otherwise clean Si (001)-2×1 surface with +1.5% in-plane lattice strain, reaction SiH3* → SiH2* + H* (decomposition of an adsorbed fragment; the group's H moves to a surface Si atom that is three or more bonds from its site, and its Si atom bonds to a surface Si atom that is two bonds from its site) at the two atoms of one dimer (Si-SiH3 and Si-H), cell cross-section 2.44 nm² parallel to the surface by r2SCAN+rVV10 (remark: not checked against measurements; a bare dimer is flat rather than buckled in some state; on this stretched face a flat dimer may be lower) => reaction energy -0.73 eV, reaction energy (to the product, at the best site found) -0.88 eV